When O2 adsorbed on unsupported graphene (molecularly adsorbed at 0.77 per nm²) is calculated with r2SCAN+rVV10, the closest-contact distance between adsorbate O and surface C atoms not bonded to each other is 3.20 Å and the largest O-O bond length change upon adsorption is 0.002 Å.